When NaCaLaF6 [P3] is calculated with HSE06 (remark: without LO-TO splitting), the highest Γ-point phonon frequency is 404 cm^-1.
When BaSrPt2O6 [Amm2] (on the lattice of BaCaPt2O6) is calculated with r²SCAN (remark: without LO-TO splitting), the highest Γ-point phonon frequency is 671 cm^-1.
When D019 Fe3Ga [P63/mmc] is calculated with PET-OMat-S (machine-learned potential) (remark: without LO-TO splitting), the highest Γ-point phonon frequency is 282 cm^-1.
We ran PET-MAD-S 1.6 (machine-learned potential) on HfSnGe2O8 [Cmm2] (remark: without LO-TO splitting) and found that its highest Γ-point phonon frequency is 827 cm^-1.
When VAu [Pmma] is calculated with r²SCAN (remark: without LO-TO splitting), the highest Γ-point phonon frequency is 239 cm^-1.
When Sr2PtH4 [I4/mmm] ((001) in-plane biaxial strain of +2%, no out-of-plane cell relaxation) is calculated with PBEsol (remark: without LO-TO splitting), the highest Γ-point phonon frequency is 1994 cm^-1.
When Ba4As2HBr [R-3m] ((0001) plane strained biaxially by -1.5%) is calculated with HSE06 (remark: without LO-TO splitting), the highest Γ-point phonon frequency is 587 cm^-1.
When AlGa3N3As [Cm] is calculated with SevenNet-l3i5 (machine-learned potential) (remark: without LO-TO splitting), the highest Γ-point phonon frequency is 573 cm^-1.
When Ba2Sr2InGa3Al4 [I4mm] (under +3% shear between [110] and [001]) is calculated with PBEsol (remark: without LO-TO splitting), the highest Γ-point phonon frequency is 262 cm^-1.
We ran PBEsol on MgZn2S3 [P3m1] (remark: without LO-TO splitting) and found that its highest Γ-point phonon frequency is 399 cm^-1.
We ran rigid-ion Morse (force field) on Sr2SnO4 [Cmce] (at 5 GPa) (remark: doubtful; without LO-TO splitting) and found that its highest Γ-point phonon frequency is 926 cm^-1.
We ran r²SCAN on SrSn2Te3 [P-3m1] (remark: without LO-TO splitting) and found that its highest Γ-point phonon frequency is 142 cm^-1.
We ran MACE-MPA-0 (machine-learned potential) on GaGe2Sb [I-42d] (at 3 GPa) (remark: without LO-TO splitting) and found that its highest Γ-point phonon frequency is 272 cm^-1.
When Ta5Cr [P4/mmm] is calculated with HSEsol (remark: without LO-TO splitting), the highest Γ-point phonon frequency is 239 cm^-1.
We ran AM05 on PdTe2 [P-3m1] (-1.5% uniaxial strain along [0001]) (remark: doubtful: the differences between the cells may be largely numerical noise or rounding; without LO-TO splitting) and found that its highest Γ-point phonon frequency is 177 cm^-1.
We ran HSE06 on Sn2Si3C4Ge [I-4m2] (remark: without LO-TO splitting) and found that its highest Γ-point phonon frequency is 749 cm^-1.
We ran rVV10 on OsTlOCl4 [C2/m] ((100) in-plane biaxial strain of +3%, no out-of-plane cell relaxation) (remark: without LO-TO splitting) and found that its highest Γ-point phonon frequency is 548 cm^-1.
We ran SevenNet-l3i5 (machine-learned potential) on MgMoTeO6 [P312] (remark: without LO-TO splitting) and found that its highest Γ-point phonon frequency is 632 cm^-1.
When Cu3AsTe2Se2 [C2] (+3% uniaxial strain along [001]) is calculated with r²SCAN (remark: without LO-TO splitting), the highest Γ-point phonon frequency is 205 cm^-1.
When ZnCdSn2P3As [P1] ((001) in-plane biaxial strain of +2%, no out-of-plane cell relaxation) is calculated with MACE-MPA-0 (machine-learned potential) (remark: without LO-TO splitting), the highest Γ-point phonon frequency is 300 cm^-1.
We ran r²SCAN+D3(BJ) on CrVO4-type InPO4 [Cmcm] (remark: doubtful: it relaxed to a cell whose proportions differ from the given one's by over 8%; without LO-TO splitting) and found that its highest Γ-point phonon frequency is 1107 cm^-1.
When AuCuIn2O4 [P-6m2] (at 4 GPa) is calculated with PET-OMAD-S (machine-learned potential) (remark: without LO-TO splitting), the highest Γ-point phonon frequency is 712 cm^-1.
When MoNi2Al [P63/mmc] is calculated with PBEsol (remark: without LO-TO splitting), the highest Γ-point phonon frequency is 403 cm^-1.
When LiRhTe2 [R-3m] is calculated with HSE06 (remark: without LO-TO splitting), the highest Γ-point phonon frequency is 210 cm^-1.